First-principles data

## PbSiGe₂ (space group R3m, No. 160)
PET-MAD-S 1.6 (machine-learned potential) results
remark: without LO-TO splitting
highest-frequency Γ mode without LO–TO splitting: 371 cm-1

## ThCd3 (space group P63/mmc)
PET-MAD-S 1.6 (machine-learned potential) results
remark: without LO-TO splitting
highest-frequency Γ mode without LO–TO splitting: 144 cm-1

## Hg4ZnS5 (space group R3m)
MACE-MPA-0 (machine-learned potential) results
remark: without LO-TO splitting
highest-frequency Γ mode without LO–TO splitting: 287 cm-1

## CoNiGeSi (space group P2₁/m, No. 11)
DFT-PBEsol results
remark: without LO-TO splitting
highest-frequency Γ mode without LO–TO splitting: 412 cm-1

## KCo₂SbAs (space group I4mm, No. 107)
SevenNet-0 (machine-learned potential) results
remark: without LO-TO splitting
highest-frequency Γ mode without LO–TO splitting: 267 cm-1

## HfSnS₂Se₂ (space group Pm, No. 6)
PET-OMat-S+D3(BJ) (machine-learned potential) results
remark: without LO-TO splitting
highest-frequency Γ mode without LO–TO splitting: 301 cm-1

## CdHgSTe (space group R3m, No. 160)
Stillinger-Weber (force field) results
remark: without LO-TO splitting
highest-frequency Γ mode without LO–TO splitting: 328 cm-1

## Ni₃In₂Bi₂ (space group C2/m, No. 12)
SevenNet-0 (machine-learned potential) results
remark: without LO-TO splitting
highest-frequency Γ mode without LO–TO splitting: 194 cm-1

## Mn₂CoAu (space group P4/mmm, No. 123)
DFT-PBEsol results
remark: not the ground state; without LO-TO splitting
highest-frequency Γ mode without LO–TO splitting: 278 cm-1

## ordered InP₀.₄As₀.₆ (space group R3m, No. 160)
DFT-PBE results
remark: without LO-TO splitting
highest-frequency Γ mode without LO–TO splitting: 306 cm-1

## HfTiSbP (space group P63mc)
DFT-PBE results
remark: without LO-TO splitting
highest-frequency Γ mode without LO–TO splitting: 382 cm-1

## ordered GaTe₀.₅S₀.₅ (space group R3m, No. 160)
PET-OMat-S+D3(BJ) (machine-learned potential) results
remark: without LO-TO splitting
highest-frequency Γ mode without LO–TO splitting: 303 cm-1

## ThCu₂Ge₂ (space group I4/mmm, No. 139)
DFT-PBEsol results
remark: without LO-TO splitting
highest-frequency Γ mode without LO–TO splitting: 252 cm-1

## ordered In₀.₅Ga₀.₅Sb (space group P3m1, No. 156)
DFT (LDA) results
remark: without LO-TO splitting
highest-frequency Γ mode without LO–TO splitting: 211 cm-1

## In2AlP2As (space group P3m1)
DFT-PBEsol results
remark: without LO-TO splitting
highest-frequency Γ mode without LO–TO splitting: 372 cm-1

## ordered Ga₀.₂Al₀.₈ (space group C2/m, No. 12)
MACE-MPA-0 (machine-learned potential) results
remark: without LO-TO splitting
highest-frequency Γ mode without LO–TO splitting: 253 cm-1

## Pd₂Ni₃ (space group C2/m, No. 12)
PET-OMat-S (machine-learned potential) results
remark: without LO-TO splitting
highest-frequency Γ mode without LO–TO splitting: 248 cm-1

## BaSrBi (space group Imm2)
DFT-PBE results
remark: without LO-TO splitting
highest-frequency Γ mode without LO–TO splitting: 110 cm-1

## HfMoC (space group P3m1)
PET-OMat-S (machine-learned potential) results
remark: without LO-TO splitting
highest-frequency Γ mode without LO–TO splitting: 615 cm-1

## VNbO4 (space group Imm2)
MACE-MPA-0 (machine-learned potential) results
remark: without LO-TO splitting
highest-frequency Γ mode without LO–TO splitting: 867 cm-1

## Hf₂TiCN₂ (space group P3̄m1, No. 164)
PET-OMat-S (machine-learned potential) results
remark: without LO-TO splitting
highest-frequency Γ mode without LO–TO splitting: 619 cm-1

## PdNiGe2 (space group Pmn21)
PET-OMat-S (machine-learned potential) results
remark: without LO-TO splitting
highest-frequency Γ mode without LO–TO splitting: 254 cm-1

## Li₄MgHg₂Ge (space group R3m, No. 160)
PET-MAD-S 1.6 (machine-learned potential) results
remark: without LO-TO splitting
highest-frequency Γ mode without LO–TO splitting: 355 cm-1

## Ti2N2O (space group Cmc21)
DFT-PBEsol results
remark: without LO-TO splitting
highest-frequency Γ mode without LO–TO splitting: 871 cm-1

## CaLaCu₄Ge₄ (space group C2/m, No. 12)
PET-OMAD-S (machine-learned potential) results
remark: without LO-TO splitting
highest-frequency Γ mode without LO–TO splitting: 235 cm-1

## Si3C2Sn (space group P3m1)
SevenNet-0 (machine-learned potential) results
remark: without LO-TO splitting
highest-frequency Γ mode without LO–TO splitting: 823 cm-1

## FeCoNiAl (space group P4mm)
EAM (force field) results
remark: without LO-TO splitting
highest-frequency Γ mode without LO–TO splitting: 311 cm-1

## Co₄Cu (space group Immm, No. 71)
MEAM (force field) results
remark: without LO-TO splitting
highest-frequency Γ mode without LO–TO splitting: 273 cm-1

## Cd₂MnS₃ (space group Imm2, No. 44)
DFT-PBEsol results
remark: without LO-TO splitting
highest-frequency Γ mode without LO–TO splitting: 307 cm-1

## HfTa₂NbC₄ (space group C2/m, No. 12)
PET-OMat-S (machine-learned potential) results
remark: without LO-TO splitting
highest-frequency Γ mode without LO–TO splitting: 680 cm-1

## WMoGeSi₃ (space group Amm2, No. 38)
SevenNet-0 (machine-learned potential) results
remark: without LO-TO splitting
highest-frequency Γ mode without LO–TO splitting: 339 cm-1

## TaNiAl₂ (space group I4̄m2, No. 119)
PET-OMat-S (machine-learned potential) results
remark: without LO-TO splitting
highest-frequency Γ mode without LO–TO splitting: 367 cm-1